According to r2SCAN, TaCo2Al (Fm-3m) (+1% biaxial strain in the (110) plane) has a theoretical energy band gap of 0.00 eV.